First-principles data

1. SnTiSi₂O₈ (C2), using the SnSi₂GeO₈ cell parameters: DFT (r2SCAN) mean distance to the nearest neighbour 1.666 Å, mean distance from the Ti site to its 4 nearest neighbours 1.808 Å
2. HfCo2NiSi4 (Pm), on the lattice of HfPt2NiSi4: DFT (r2SCAN) mean distance to the nearest neighbour 2.378 Å, mean distance from the Co site to its 10 nearest neighbours 2.715 Å